Calculated properties

Compound  Symmetry  Case  Theory  Remark  Substitution energy E<sub>sub</sub> [eV]
monoclinic Pt<sub>4</sub>GeSi<sub>3</sub>  Pm  Ag<sub>Pt</sub> (site 3 of 4), 1 in 16  PET-OMat-S (machine-learned potential)  -  1.9
MoWTe<sub>4</sub>  -  Bi<sub>Mo</sub> in a sheet, 1 in 6  DFT-PBE  -  2.6
antiperovskite Na<sub>3</sub>OCl  -  Se<sub>Cl</sub>, 1 in 8  DFT-r2SCAN  -  2.4
rhombohedral SnSi<sub>5</sub>C<sub>4</sub>Ge<sub>2</sub>  R3  As<sub>Ge</sub> (next to 3 Si and 1 Sn), 1 in 4  PET-MAD-S 1.6+D3(BJ) (machine-learned potential)  -  -0.6
orthorhombic Mo<sub>7</sub>WN<sub>8</sub>  Pmm2  Ta<sub>Mo</sub> (site 3 of 5), 1 in 14  PET-MAD-S 1.6 (machine-learned potential)  -  -1.3
InGa2PAs2  Cm  Si substituting for P, 1 in 5  DFT-r2SCAN  doubtful  1.8
monoclinic Al<sub>4</sub>Fe<sub>2</sub>Be<sub>5</sub>  C2/m  Zn<sub>Be</sub> (site 3 of 3), 1 in 15  PET-MAD-S 1.6 (machine-learned potential)  -  0.8
tetragonal SnScSe<sub>2</sub>I  I-4m2  In<sub>Sn</sub>, 1 in 5  PET-OMat-S (machine-learned potential)  -  -0.1
cubic SnSi<sub>7</sub>  P-43m  Bi<sub>Si</sub> (next to 3 Si and 1 Sn), 1 in 28  DFT-PBE  -  1.3
cubic In<sub>3</sub>AlN<sub>4</sub>  P-43m  Ge<sub>Al</sub>, 1 in 4  SevenNet-l3i5 (machine-learned potential)  -  2.3
hexagonal Hf<sub>3</sub>Sc  P6<sub>3</sub>/mmc  Zr<sub>Sc</sub>, 1 in 6  PET-OMat-S (machine-learned potential)  -  0.0
trigonal SnGe<sub>13</sub>Si<sub>2</sub>  P3m1  In<sub>Ge</sub> (site 8 of 13), 1 in 39  DFT-PBE  doubtful  0.8
ilmenite-type ZnSnO₃  R3̄, no. 148  boron substituting for zinc, site fraction 1/8  MACE-MPA-0 (machine-learned potential)  -  -0.1
tetragonal BP  I-4m2  As<sub>P</sub>, under +1.6% of biaxial strain in the (001) plane, 1 in 16  SevenNet-l3i5+D3(BJ) (machine-learned potential)  -  0.8
tetragonal Al<sub>2</sub>AsP  P-4m2  Ge<sub>Al</sub>, 1 in 16  DFT-PBE  -  1.9
CdS  P63mc  I substituting for S (site 2 of 4), 1 in 24  rev-vdW-DF2  doubtful: it includes the strain energy of another functional's geometry  0.9